With r²SCAN+rVV10, we obtain for NaCeSe2 (space group R-3m) a mass density of 4.86 g/cm3, an energy above the convex hull of competing phases of -64 meV/atom and a cohesive energy per atom of 4.67 eV per atom. With r²SCAN, we obtain for V6CoNi (space group Pm-3) a mass density of 7.11 g/cm3, an energy above the convex hull of competing phases of 3 meV/atom, a cohesive energy per atom of 4.84 eV per atom and a density of states at the Fermi level of 0.98 per eV per atom. Calculations on YPd2Al (space group P6_3/mmc) with r²SCAN yield a mass density of 7.30 g/cm3, an energy above the convex hull of competing phases of -9 meV/atom, a cohesive energy per atom of 4.94 eV per atom and a density of states at the Fermi level of 0.54 per eV per atom. Calculations on LiIr3 (space group P6_3/mmc) (no spin) with r²SCAN yield a mass density of 18.03 g/cm3, a cohesive energy per atom of 5.70 eV per atom and a density of states at the Fermi level of 1.179 per eV per atom.